Calculated properties

## Se-Te-Sb-Ge glass (20 at.% Te, 17 at.% Sb and 5 at.% Ge, balance Se)
r2SCAN+rVV10 results
remark: a learned potential made the glass; its conductivities tend to be high
minimum thermal conductivity at 300 K (Cahill-Pohl model): 0.25 W/m·K
high-temperature minimum thermal conductivity (Cahill model): 0.25 W/m·K
v_L: 2.16 km s⁻¹
S-wave velocity: 1.19 km s⁻¹

## Si26.7Al12.3Y2.1O26.5N32.4 glass
r2SCAN+rVV10 results
remark: a learned potential made the glass
minimum thermal conductivity at 300 K (Cahill-Pohl model): 1.4 W/m·K
high-temperature minimum thermal conductivity (Cahill model): 1.9 W/m·K
v_L: 8.17 km s⁻¹
S-wave velocity: 4.62 km s⁻¹

## ZrO2 glass, interstitial nitrogen atom, averaged over sites, E_F = E_VBM, relative to N2 molecules
HSE06 results
remark: this method failed its lab check; a learned potential made the glass
formation energy in charge state +1: 1.17 eV
formation energy in charge state 0: 3.70 eV
formation energy in charge state -1: 6.22 eV
formation energy in charge state -2: 9.94 eV
formation energy in charge state -3: 12.44 eV

## Si19.3Al14.4Ca10.1O28.1N28.1 glass
r2SCAN with HSE06's shift results
remark: a learned potential made the glass
calculated Tauc gap: 4.792 eV
n at 633 nm: 1.855

## glassy 50.8Ta2O5–41.3ZrO2–7.9Al2O3 (mol%)
r2SCAN+rVV10 results
remark: a learned potential made the glass; this method failed its lab check; its conductivities tend to be low
Allen–Feldman thermal conductivity κ_AF at T = 600 K: 0.899 W/m·K

## SiN1.222 glass (mass density 2.8 g cm⁻³)
r2SCAN+rVV10 results
remark: a learned potential made the glass; this method failed its lab check; its conductivities tend to be low
Allen–Feldman thermal conductivity κ_AF at T = 100 K: 0.515 W/m·K
Allen–Feldman thermal conductivity κ_AF at T = 150 K: 0.836 W/m·K
Allen–Feldman thermal conductivity κ_AF at T = 200 K: 1.08 W/m·K
Allen–Feldman thermal conductivity κ_AF at T = 250 K: 1.26 W/m·K
Allen–Feldman thermal conductivity κ_AF at T = 400 K: 1.58 W/m·K
Allen–Feldman thermal conductivity κ_AF at T = 500 K: 1.68 W/m·K

## zirconium lanthanum titanium silicon oxide glass (Zr0.51La0.26Ti0.12Si0.11O1.87)
r2SCAN+rVV10 results
remark: a learned potential made the glass
harmonic c_V at 500 K: 0.523 kJ/(kg K)
harmonic c_V at 600 K: 0.541 kJ/(kg K)

## amorphous Sn59Zn41 oxide
r2SCAN+rVV10 results
remark: a learned potential made the glass; this method failed its lab check; its conductivities tend to be low
Allen–Feldman thermal conductivity κ_AF at 300 K: 0.818 W/m·K
coefficient of thermal diffusivity at 300 K: 0.315 mm²/s

## amorphous Co77B18Ta5
r²SCAN results
remark: a learned potential made the glass
volumetric mass density: 9.17 g/cc

## ITO glass (Sn:In = 77:23)
r2SCAN+rVV10 results
remark: a learned potential made the glass
mass per unit volume: 6.574 g/cc
Young's modulus: 121.003 GPa
average cation coordination number: 5.866
average bond distance: 2.092 Å
formation energy E_f: -1.741 eV per atom

## Se-Sb-Ge glass (24 at.% Sb and 6 at.% Ge, balance Se)
r2SCAN+rVV10 results
remark: a learned potential made the glass; this method failed its lab check; its conductivities tend to be low
Allen–Feldman thermal conductivity κ_AF at T = 100 K: 0.135 W/m·K
Allen–Feldman thermal conductivity κ_AF at T = 150 K: 0.142 W/m·K
Allen–Feldman thermal conductivity κ_AF at T = 200 K: 0.145 W/m·K
Allen–Feldman thermal conductivity κ_AF at T = 250 K: 0.146 W/m·K
Allen–Feldman thermal conductivity κ_AF at T = 400 K: 0.148 W/m·K
Allen–Feldman thermal conductivity κ_AF at T = 500 K: 0.148 W/m·K

## Ga2O3 glass, gallium-site calcium, site-to-site average
r²SCAN results
remark: the same calculation in HSE06 failed its lab check; a learned potential made the glass
(0/-1) thermodynamic transition level above the valence band edge: 0.36 eV